DFT results

crystal & symmetry & case & functional & result \\
\hline
Mn4Co3Ni & I4/mmm & - & r²SCAN & average DOS within approximately ±0.2 eV of the Fermi level 0.693 states/eV per atom; spin polarization near the Fermi level 84.19 %; largest single-site spin moment (m_max) 3.290 Bohr magnetons; M_orb for the most magnetic atomic species 0.013 Bohr magnetons \\
VMn2Ge & #123 & -2.4% equibiaxial strain in (100) & OFR2 & average DOS within approximately ±0.2 eV of the Fermi level 0.528 states/eV per atom; avg. Fermi velocity v_F 2.565 10⁵ m/s; spin polarization near the Fermi level -88.40 %; largest single-site spin moment (m_max) 0.800 Bohr magnetons; strain energy 21.95 meV/atom; ⟨σ_∥⟩ (tension positive) -12.12 GPa \\
Ca2TaO3 & #71 & at 4 GPa & HSE06 & average DOS within approximately ±0.2 eV of the Fermi level 0.251 states/eV per atom \\
ScRh4Al3 & #47 & - & r²SCAN & average DOS within approximately ±0.2 eV of the Fermi level 0.265 states/eV per atom \\
NbW2 & #227 & cell parameters taken from ZrW2 & PBEsol & average DOS within approximately ±0.2 eV of the Fermi level 1.187 states/eV per atom; G_Hill 68.79 GPa; modulus of elasticity (Hill average) 185.6 GPa; single-crystal elastic constant C11 274.4 GPa; single-crystal elastic constant C12 170.4 GPa; single-crystal elastic constant C44 82.93 GPa \\
CsMg2Pb2As3 & #47 & cell parameters taken from CsMg2Cd2As3 & HSE06 & average DOS within approximately ±0.2 eV of the Fermi level 0.118 states/eV per atom \\
IrCu3 & #12 & +2% biaxial (001) strain at constant perpendicular cell length & LDA & average DOS within approximately ±0.2 eV of the Fermi level 0.703 states/eV per atom; avg. Fermi velocity v_F 3.701 10⁵ m/s \\
Ti2Ir2Co2ZnGa & #115 & - & r2SCAN+rVV10 & average DOS within approximately ±0.2 eV of the Fermi level 0.332 states/eV per atom; spin polarization near the Fermi level 64.52 %; largest single-site spin moment (m_max) 1.100 Bohr magnetons \\